{"formula": "H₂MnP₂O₇", "sg": "C2/c", "case": "Au at the Mn position (Au_Mn), 1 in 4", "xc": "PBEsol+DMFT", "largest lasting moment of a d shell in the paramagnet [μB]": 4.855, "largest instantaneous moment of a d shell [μB]": 4.869}
{"formula": "Mg₂Ti₃AlS₈", "sg": "R3̄m", "xc": "PBEsol+DMFT", "largest lasting moment of a d shell in the paramagnet [μB]": 0.648, "largest instantaneous moment of a d shell [μB]": 1.534}
{"formula": "(101)-oriented Fe₂Ir₃Zn surface", "sg": "P4/mmm", "case": "5.2 Å film", "xc": "PBEsol+DMFT", "largest lasting moment of a d shell in the paramagnet [μB]": 2.593, "largest instantaneous moment of a d shell [μB]": 2.813}
{"formula": "HfNb₂VC₄", "sg": "I4/mmm", "case": "neutral missing Hf atom (Va_Hf), 32-atom cell", "xc": "PBEsol+DMFT", "largest lasting moment of a d shell in the paramagnet [μB]": 0.208, "largest instantaneous moment of a d shell [μB]": 1.771}
{"formula": "Ni₂As", "sg": "Fm3̄m", "xc": "PBEsol+DMFT", "largest lasting moment of a d shell in the paramagnet [μB]": 0.090, "largest instantaneous moment of a d shell [μB]": 1.002, "mass enhancement of the quasiparticles": 1.399}
{"formula": "Ti₂Fe₃Ge₂", "sg": "R3m", "case": "Os at the Fe position (Os_Fe) (site 2 of 3), 1 in 12", "xc": "PBEsol+DMFT", "largest lasting moment of a d shell in the paramagnet [μB]": 0.996, "largest instantaneous moment of a d shell [μB]": 1.946}
{"formula": "Ca₂RuZn₆", "sg": "P3̄m1", "xc": "PBEsol+DMFT", "largest lasting moment of a d shell in the paramagnet [μB]": 0.083, "largest instantaneous moment of a d shell [μB]": 1.309, "mass enhancement of the quasiparticles": 1.060}
{"formula": "Pd4NiPt4", "sg": "I4/mmm", "xc": "PBEsol+DMFT", "largest lasting moment of a d shell in the paramagnet [μB]": 0.454, "largest instantaneous moment of a d shell [μB]": 1.058, "mass enhancement of the quasiparticles": 1.234}
{"formula": "VCr₂Mn", "sg": "I4/mmm", "case": "Cd at the Mn position (Cd_Mn), 1 in 8", "xc": "PBEsol+DMFT", "largest lasting moment of a d shell in the paramagnet [μB]": 0.279, "largest instantaneous moment of a d shell [μB]": 2.035}
{"formula": "(010)-oriented NaNiO₂ surface", "sg": "Pmmn", "case": "4.5 Å film", "xc": "PBEsol+DMFT", "largest lasting moment of a d shell in the paramagnet [μB]": 1.004, "largest instantaneous moment of a d shell [μB]": 1.331}
{"formula": "MnCoPd₃Ni₃", "sg": "P4mm", "case": "Mg at the Mn position (Mg_Mn), 1 in 4", "xc": "PBEsol+DMFT", "largest lasting moment of a d shell in the paramagnet [μB]": 3.748, "largest instantaneous moment of a d shell [μB]": 3.876}
{"formula": "Ca2MnSe3", "sg": "Cmcm", "case": "Ga substituting for Mn, 1 in 6", "xc": "PBEsol+DMFT", "largest lasting moment of a d shell in the paramagnet [μB]": 4.727, "largest instantaneous moment of a d shell [μB]": 4.757}
{"formula": "Mo3VSe7Te", "sg": "P3m1", "xc": "PBEsol+DMFT", "largest lasting moment of a d shell in the paramagnet [μB]": 0.689, "largest instantaneous moment of a d shell [μB]": 1.923}
{"formula": "MnGa12", "sg": "Im-3", "xc": "PBEsol+DMFT", "largest lasting moment of a d shell in the paramagnet [μB]": 0.846, "largest instantaneous moment of a d shell [μB]": 2.236, "mass enhancement of the quasiparticles": 1.394}
{"formula": "Rh2In2Sn", "case": "(10-10) film, about 8 Å thick (on the ordered crystal's own axes), with Ga for the outermost In", "xc": "PBEsol+DMFT", "largest lasting moment of a d shell in the paramagnet [μB]": 0.048, "largest instantaneous moment of a d shell [μB]": 1.142, "mass enhancement of the quasiparticles": 1.078}
{"formula": "MnRh3Pt", "sg": "P21/m", "case": "(010) surface, 3.8 Å film", "xc": "PBEsol+DMFT", "remark": "not the ground state", "largest lasting moment of a d shell in the paramagnet [μB]": 4.038, "largest instantaneous moment of a d shell [μB]": 4.128}